DFT results

Co4Fe3Ni (P-4m2), at 12 GPa | GGA-PBEsol (remark: doubtful) | magnetocrystalline anisotropy (positive for an easy axis): -0.015 meV/atom | magnetocrystalline anisotropy per volume (positive for an easy axis): -0.238 MJ/m³